{"formula": "ZnSc₄N₃", "sg": "P6₃/mmc", "xc": "r2SCAN", "intensity reflection coefficient at 450 nm [%]": 26, "intensity reflection coefficient at 550 nm [%]": 22, "intensity reflection coefficient at 633 nm [%]": 25, "intensity reflection coefficient at 650 nm [%]": 33}
{"formula": "MgGa₂Sn₂", "sg": "P4/mbm", "xc": "r2SCAN", "intensity reflection coefficient at 450 nm [%]": 86, "intensity reflection coefficient at 550 nm [%]": 84, "intensity reflection coefficient at 633 nm [%]": 83, "intensity reflection coefficient at 650 nm [%]": 83}
{"formula": "La6Ag5In", "sg": "Cmmm", "xc": "r2SCAN", "intensity reflection coefficient at 450 nm [%]": 48, "intensity reflection coefficient at 550 nm [%]": 52, "intensity reflection coefficient at 633 nm [%]": 55, "intensity reflection coefficient at 650 nm [%]": 56}
{"formula": "CaMg₃Zn", "sg": "P2₁/m", "xc": "r2SCAN", "intensity reflection coefficient at 450 nm [%]": 75, "intensity reflection coefficient at 550 nm [%]": 76, "intensity reflection coefficient at 633 nm [%]": 76, "intensity reflection coefficient at 650 nm [%]": 76}